| Crystal | System | Theory | Remark | Energy relative to the wurtzite phase [meV per formula unit] |
|---|---|---|---|---|
| Al₀.₇₅Sc₀.₂₅N in the flat-layer P6_3/mmc-type hexagonal structure (planarity imposed), 50% of cation sites occupied by Ga | stress-free, one quasi-random Ga24Sc12Al12N48 cell | DFT-PBEsol | not checked against measurements | 208.1 |
| (Mg, Ti)-codoped AlN in the rocksalt structure (8.33% and 8.33% of cation sites, respectively) | stress-free, one quasi-random Al40Mg4Ti4N48 cell | r2SCAN+rVV10 | this method missed its lab check | 187.9 |